Calculated properties

| compound | symmetry | functional | result |
|---|---|---|---|
| K2SnAs2S6 | No. 147 | DFT (r2SCAN) | mean electron mass 0.59 electron masses |
| LiAlCl4 | No. 112 | DFT (LDA) | depth of absorption at 30.4 nm by TDDFT 469.8 nm; depth of absorption at 58.4 nm by TDDFT 13.4 nm; reflectance at 30.4 nm by TDDFT 0.24 %; reflectance at 58.4 nm by TDDFT 6.8 %; depth of absorption at 30.4 nm over that at 58.4 nm 35.2 |